crystal; symmetry; theory; result
monoclinic Cu2CoF6; #9; r²SCAN+U shifted to the HSE06 gap; "refractive index at long wavelengths 1.62; electronic permittivity 2.64; refractive index at 589 nm 1.66; birefringence at long wavelengths 0.137; birefringence at 589 nm 0.163; Abbe number 18"
rhombohedral Tl2CdGeBr6; #146; r²SCAN+rVV10 shifted to the HSE06 gap; "refractive index at long wavelengths 2.27; electronic permittivity 5.16; refractive index at 589 nm 2.43; birefringence at long wavelengths 0.050; birefringence at 589 nm 0.056; onset of direct absorption at 1 per μm 3.00 eV"
triclinic CsGaUO2(PO4)2; #2; r²SCAN shifted to the HSE06 gap; "refractive index at long wavelengths 1.60; electronic permittivity 2.57; refractive index at 589 nm 1.62; birefringence at long wavelengths 0.072; birefringence at 589 nm 0.070; Abbe number 48"
CuTeSeCl; P21/c; r²SCAN+rVV10 shifted to the HSE06 gap; "refractive index at long wavelengths 2.77; electronic permittivity 7.66; refractive index at 589 nm 3.47; birefringence at long wavelengths 0.302; birefringence at 589 nm 0.711; onset of direct absorption at 1 per μm 1.94 eV"
monoclinic Cd(NH3)2F2; #12; r²SCAN+rVV10 shifted to the HSE06 gap; "refractive index at long wavelengths 1.55; electronic permittivity 2.42; refractive index at 589 nm 1.57; birefringence at long wavelengths 0.031; birefringence at 589 nm 0.034; Abbe number 67"
SrGdCoO4; I4mm; r²SCAN+U shifted to the HSE06 gap; "refractive index at long wavelengths 2.21; electronic permittivity 4.90; refractive index at 589 nm 2.31; birefringence at long wavelengths 0.054; birefringence at 589 nm 0.042; Abbe number 15"
triclinic Li10Zn3Ge4O16; #1; r²SCAN shifted to the HSE06 gap; "refractive index at long wavelengths 1.69; electronic permittivity 2.85; refractive index at 589 nm 1.71; birefringence at long wavelengths 0.017; birefringence at 589 nm 0.018; Abbe number 48"
rhombohedral Li2AgPuCl6; #146; r²SCAN shifted to the HSE06 gap; "refractive index at long wavelengths 1.74; electronic permittivity 3.03; refractive index at 589 nm 1.76; birefringence at long wavelengths 0.018; birefringence at 589 nm 0.019; Abbe number 47"